Computed values

According to HSE06@PBE, WSiO₄ [I-4m2] has a theoretical E_gap of 2.3 eV.